Simulation summary

scalar-relativistic PBE0 gives an isolated pair of neutral W and Ir atoms (lowest electronic state found, head-on collision, by centre-of-mass energy) (remark: not checked against measurements; lacks spin-orbit coupling, which matters here) a distance of closest approach at 1 eV of 1.726 Å, a distance of closest approach at 3 eV of 1.682 Å, a distance of closest approach at 10 eV of 1.577 Å, a distance of closest approach at 30 eV of 1.421 Å and a distance of closest approach at 100 eV of 1.205 Å.

LC-ωPBE-D3(BJ)/SMD//B3LYP-D4 with no outer waters gives the aqueous equilibrium [SbCl3(H2O)] + Cl⁻ ⇌ [SbCl4(H2O)]⁻ (remark: the same calculation in ωB97M-V/SMD missed its lab check; the method's mean absolute error on like measurements is 8.8 log units) a common logarithm of the equilibrium binding constant at 25 °C of 3.5.

scalar-relativistic MP2 predicts that an isolated system of one neutral silicon atom and one neutral ruthenium atom (lowest electronic state found, head-on collision, by centre-of-mass energy) (remark: not checked against measurements) has a distance of closest approach at 30 eV of 1.220 Å, a distance of closest approach at 100 eV of 0.993 Å, a distance of closest approach at 300 eV of 0.762 Å, a distance of closest approach at 1000 eV of 0.525 Å and a distance of closest approach at 3000 eV of 0.355 Å.

r2SCAN predicts that Ce on Al's site in α-Al2O3 (R-3c) (charge +1) has a nearest-neighbor Ce–O distance (3 O atoms) of 2.06 Å, a radial force constant k_r between Ce and each of its 3 nearest O neighbours of 15.3 eV/Å², a Ce–O distance (4th to 6th nearest O atoms) of 2.34 Å and a radial spring constant between cerium and the 4th to 6th closest oxygen atoms of 3.6 eV/Å².

B2GP-PLYP-D3(BJ)//ωB97X-D3(BJ) predicts that gaseous CBr2I2 (name: dibromodiiodomethane) (remark: not checked against measurements) has an adiabatic IP (cation undergoes rearrangement) of 9.04 eV, a vertical electron affinity EA_v of 1.25 eV, an adiabatic electron affinity of 1.87 eV and an anion vertical detachment energy of 2.63 eV.

B2GP-PLYP-D3(BJ)//ωB97X-D3(BJ) predicts that gaseous SbI3 (name: antimony triiodide) (remark: not checked against measurements) has a VIE of 8.87 eV, an adiabatic IP (cation undergoes rearrangement) of 8.83 eV and an adiabatic electron affinity of 2.18 eV.

B3LYP-D4/C-PCM with 12 explicit outer waters predicts that [CoCl3(H2O)3]- in aqueous media (octahedral, quartet) has an average first-shell Co–Cl distance of 2.479 Å, a ⟨r(Co–OH2)⟩ of 2.179 Å, a n_HB donated to outer-shell waters of 5 and a H-bond count with outer waters (solute as acceptor) of 9.

LAK on r2SCAN geometries predicts that an O atom (bonded to 1 In, 1 Ga and 2 Zn; 3.34 Å from the defect) at an O vacancy holding two H (charge 0; as two H on metals; the missing O was bonded to 1 In and 3 Zn; nearest metals Zn at 1.9 Å, Zn at 2.1 Å, Zn at 2.3 Å, In at 2.6 Å and Zn at 3.1 Å) in amorphous phase of In-Ga-Zn-O with 1:1:4 cation stoichiometry (remark: such values missed their lab check; a learned potential made the glass) has an oxygen-17 quadrupolar coupling C_Q of -1.91 MHz.